Simulation summary

According to GGA-PBEsol, isoferroplatinum (FePt3) (remark: not the ground state) has a computed E_g of 0.00 eV.